Calculated properties

Compound	System	Theory	Remark	Interatomic distance between bonded Ti and O atoms [Å]	d_min(Ti–N) [Å]	max. Ti-N bond distance [Å]	min. Ti-O bond length (to surface) [Å]	Longest Ti–O(surf) bond length [Å]	z − z(top heavy atom of the adsorbate-free surface) [Å]
amorphous InGaZnO4 with 6.9 OH per nm²	Ti atom (in C4H13N2OTi; bonded to O and 2 N, and to 2 O of the surface) of the adsorbed product of the step O-Ti(NMe2)3* + H2O → O-Ti(NMe2)2(OH)* + HNMe2 (earlier: Ti(NMe2)4 binds at O-H and loses NMe2 as HNMe2), coverage 0.86 per nm²	r²SCAN+rVV10	one small patch, and a learned potential made the glass; the surface is metastable, as it has a lower form; the product may have lower forms	1.85	1.88	2.19	1.93	1.99	0.6